Calculated properties

| Compound | Space group | System | Functional | Result | observed |
|---|---|---|---|---|---|
| NiPdSi2 | Pmn2_1 | - | DFT-PBEsol | lattice parameter along the a axis 3.390 Å; lattice parameter b 5.366 Å; lattice parameter c 5.823 Å | - |
| MoSTe | P-3m1 | - | PBE+D3(BJ) | lattice parameter along the a axis 3.311 Å; lattice parameter c 25.83 Å | - |
| CHfNZr | R3m | point defect O_N, 1 of 7 replaced | DFT-PBEsol | lattice parameter along the a axis 3.237 Å; lattice parameter c 15.94 Å; average bond length at the dopant site (6 nearest neighbors) 2.350 Å; change in cell volume per atom 0.103 % | - |
| B4Fe | Pnnm | point defect P_B (6-fold site), dopant: P, 6.25% | DFT-PBEsol | lattice parameter along the a axis 4.642 Å; lattice parameter b 5.337 Å; lattice parameter c 2.996 Å; average distance from the impurity site to its closest neighbour 1.882 Å; change in cell volume per atom 5.005 % | - |
| In2GaSe2S | Cm | - | PBE+D3(BJ) | lattice parameter along the a axis 16.41 Å; lattice parameter b 3.883 Å; lattice parameter c 12.11 Å; crystal density 5.093 g/cc; average nearest-neighbor distance 2.531 Å; lattice angle β of the conventional cell 124.2 degrees | - |
| CdHgS3Zn | P3m1 | - | DFT-PBE | lattice parameter along the a axis 4.086 Å; lattice parameter c 10.08 Å | - |
| InAl3PAs3 | Cm | Mg substituting for In, 1 in 4 | DFT-PBEsol | lattice parameter along the a axis 8.095 Å; lattice parameter b 8.045 Å; lattice parameter c 7.005 Å; average bond length at the dopant site (4 nearest neighbors) 2.565 Å; change in cell volume per atom -0.299 % | - |
| ordered Hf0.5Zr0.5STe | P3m1 | point defect I_Te (next to 3 Hf), dopant: I, 12.5% | PBE+D3(BJ) | lattice parameter along the a axis 3.755 Å; lattice parameter c 12.48 Å; average bond length at the dopant site (3 nearest neighbors) 2.937 Å; change in cell volume per atom 0.231 % | - |
| GeN2Zn | R-3m | point defect In_Zn, 1 of 7 replaced | DFT (r2SCAN) | lattice parameter along the a axis 2.991 Å; lattice parameter c 15.27 Å; average bond length at the dopant site (6 nearest neighbors) 2.256 Å; change in cell volume per atom 3.462 % | - |
| δ′-NNb | P6_3/mmc | - | DFT-PBE | lattice parameter along the a axis 2.983 Å; lattice parameter c 5.570 Å | a = 2.968, c = 5.548 Å (hexagonal) |
| Mo4S7Te | Pm | - | PBE+D3(BJ) | lattice parameter along the a axis 5.504 Å; lattice parameter b 3.190 Å; lattice parameter c 12.41 Å; lattice angle β of the conventional cell 90.06 degrees | - |
| As2Cu4Sr | R-3m | point defect S_As, 1 of 8 replaced | DFT (r2SCAN) | lattice parameter along the a axis 4.138 Å; lattice parameter c 23.70 Å; average bond length at the dopant site (4 nearest neighbors) 2.419 Å; change in cell volume per atom -0.609 % | - |